| compound | space group | system | method | remark | result |
|---|---|---|---|---|---|
| InSnSb | P6₃mc, No. 186 | (112̄0) surface, 6.4 Å film | PBEsol | - | surface energy 0.38 J/m2 |
| ZrAuAl2 | P4/mmm | neutral Al vacancy, 32-atom cell | PBEsol | - | density of states within about 0.4 eV of the Fermi level 0.450 states/eV per atom |
| CdZn₃O₄ | P2₁, No. 4 | neutral Cd self-interstitial, 32-atom cell, from the pure elements | PBEsol | - | formation energy 1.72 eV |
| InScO₃ | R3m, No. 160 | - | PBEsol | - | formation energy -2.58 eV/atom |
| MgYCu | Pbcm, No. 57 | - | AM05 | - | density of states within about 0.4 eV of the Fermi level 0.714 states/eV per atom |
| SrCa2O3 | P-3m1 | (10-10) surface, 6.0 Å film | sX-LDA | - | ionization energy 2.78 eV |
| AgIn₄ | I4/mmm, No. 139 | (110) surface, 9.3 Å film | r²SCAN | - | mean distance to the nearest neighbour 3.016 Å; distance between the film's outermost nuclei 7.610 Å; shortest distance between two atoms 2.866 Å |
| AgCuAl₂Te₄ | I4̄2m, No. 121 | - | PBEsol | doubtful | static dielectric constant 11.8 |
| MnFe₆Ge | P6̄m2, No. 187 | Al incorporated on the Fe sublattice (site 2 of 2), 1 in 18 | HSE06 | doubtful: the cell isn't fully relaxed | substitution energy -0.62 eV |
| AuCuS4 | P2/c | - | r²SCAN | - | median energy of the optical transitions 1.495 eV |
| Mg₄RhAg₃ | P4/mmm, No. 123 | - | PBEsol | - | density of states within about 0.4 eV of the Fermi level 0.303 states/eV per atom |
| YbHg₃ | P6₃/mmc, No. 194 | - | r²SCAN | doubtful: two programs disagree under PBEsol | density of states within about 0.2 eV of the Fermi level 0.400 states/eV per atom |